DFT results

We ran HSE on a 2D sheet of CaH2O2 and found that its electron affinity is 0.88 eV.

We ran LDA on a 2D sheet of MoSeTe (remark: doubtful) and found that its electron affinity is 4.38 eV.